{"formula": "Ga6P3As2Sb", "sg": "Pm", "case": "neutral Ga vacancy (site 1 of 6), 24-atom cell, from the pure elements", "xc": "r2SCAN", "remark": "doubtful", "defect formation energy [eV]": 4.00}
{"formula": "SrZrGe2O7", "sg": "C2, monoclinic", "case": "Al substituting for Ge, 1 out of 6", "xc": "PBEsol", "net magnetic moment of the simulation cell (spin only) [μ_B]": 1, "largest local magnetic moment (spin contribution) [μ_B]": 0.303}
{"formula": "La4AgZn2Al", "sg": "R-3m, rhombohedral", "xc": "HSE06", "near-Fermi-level density of states (DOS, window half-width ≈ 0.4 eV) [states/eV per atom]": 0.772}
{"formula": "Ba2AgO6I", "sg": "R-3", "case": "Br substituting for I, 1 in 4", "xc": "HSE06", "remark": "doubtful", "calculated widest DOS gap near the Fermi level EF [eV]": 1.400}
{"formula": "Sc2Cd", "sg": "Fmmm", "xc": "LDA", "near-Fermi-level density of states (DOS, window half-width ≈ 0.4 eV) [states/eV per atom]": 1.351}
{"formula": "RuPdAs", "sg": "F-43m, cubic", "case": "(110) slab, 12.1-Å-thick slab", "xc": "r2SCAN", "surface energy [J/m²]": 1.49}
{"formula": "LiLa2TaO6", "sg": "R-3, rhombohedral", "case": "(11-20) slab, 5.7-Å-thick slab", "xc": "HISS+SOC", "conduction band minimum below the vacuum level [eV]": 1.65}
{"formula": "Zr3AlCN", "sg": "P-3m1, trigonal", "case": "neutral Zr vacancy (next to 3 C), 36-atom simulation cell, with respect to the elemental phases", "xc": "N12", "remark": "doubtful: it includes the strain energy of another functional's geometry", "defect formation energy [eV]": 6.23}
{"formula": "La2PdZn4Ga3", "sg": "P-4m2, tetragonal", "case": "neutral La vacancy, 30-atom simulation cell, with respect to the elemental phases", "xc": "rev-vdW-DF2", "remark": "doubtful: it includes the strain energy of another functional's geometry", "defect formation energy [eV]": 3.95}
{"formula": "Cd3Se2Te", "sg": "Cc, monoclinic", "case": "(010) slab, 11.4-Å-thick slab", "xc": "r2SCAN+rVV10", "conduction band minimum below the vacuum level [eV]": 4.28}
{"formula": "C15 NbCr2", "sg": "Fd-3m", "case": "Hf substituting for Cr, 6.25% Hf", "xc": "r2SCAN+SOC", "near-Fermi-level density of states (DOS, window half-width ≈ 0.4 eV) [states/eV per atom]": 0.894}
{"formula": "ZrI2Cl", "sg": "Amm2, orthorhombic", "case": "neutral I on the Cl site, 32-atom simulation cell, with respect to the elemental phases", "xc": "r2SCAN+D3(BJ)", "defect formation energy [eV]": 0.91}
{"formula": "CaMgGa2Al", "sg": "I-4m2", "case": "(100) surface, 10.6 Å film", "xc": "HSE06", "remark": "doubtful: it includes the strain energy of another functional's geometry", "surface energy [J/m²]": 1.01}
{"formula": "ordered InSe0.75S0.25", "sg": "P63mc, hexagonal", "case": "As substituting for Se (site 3 of 3), 1 out of 18", "xc": "rVV10", "energy of substitution [eV]": 1.46}
{"formula": "GaSe", "sg": "P-6m2, hexagonal", "case": "Ir substituting for Ga (site 1 of 2), 1 out of 16", "xc": "DD-r2SCANH", "remark": "doubtful", "net magnetic moment of the simulation cell (spin only) [μ_B]": 0.500, "largest local magnetic moment (spin contribution) [μ_B]": 0.282}
{"formula": "LaCu2BiO2Te2", "sg": "P4mm, tetragonal", "case": "neutral Te vacancy (site 2 of 2), 32-atom simulation cell, with respect to the elemental phases", "xc": "r2SCAN+rVV10", "remark": "doubtful: it includes the strain energy of another functional's geometry", "defect formation energy [eV]": 2.94}
{"formula": "Y4SiGeTe2", "sg": "P2/m, monoclinic", "xc": "r2SCAN", "unit-cell edge length a [Å]": 7.347, "b lattice parameter [Å]": 4.242, "unit cell dimension c [Å]": 7.519}
{"formula": "Ag4CuIn", "sg": "Cm, monoclinic", "case": "neutral Cu on the Ag site (next to 8 Ag and 4 In), 36-atom supercell", "xc": "WC", "near-Fermi-level density of states (DOS, window half-width ≈ 0.4 eV) [states/eV per atom]": 0.290}
{"formula": "SiGe5O12", "sg": "Cm, monoclinic", "xc": "r2SCAN", "calculated bandgap [eV]": 4.19}
{"formula": "La2PdAl2", "sg": "C2/m", "case": "Ni substituting for Al (4-fold site), 1 in 12", "xc": "r2SCAN", "unit-cell edge length a [Å]": 10.94, "b lattice parameter [Å]": 4.725, "unit cell dimension c [Å]": 10.38, "average nearest-neighbor distance at the 4-coordinate dopant site [Å]": 2.751, "relative change in mean atomic volume [%]": -0.144}
{"formula": "Zr2V2Cu3AgGa8", "sg": "Fmm2, orthorhombic", "xc": "PBEsol", "volume [Å³ per atom]": 15.2}
{"formula": "Sc3GaO", "case": "slab model of the (110) surface, roughly 13 angstroms thick, using the ordered phase's crystallographic axes", "xc": "PBEsol", "near-Fermi-level density of states (DOS, window half-width ≈ 0.2 eV) [states/eV per atom]": 0.879}
{"formula": "Be2SnSiSb4", "sg": "I-4, tetragonal", "xc": "PBEsol0", "volume [Å³ per atom]": 25.5}
{"formula": "La3CoGa3Ge2", "sg": "P-62m, hexagonal", "xc": "MACE-MPA-0 (machine-learned potential)", "volume [Å³ per atom]": 22.0}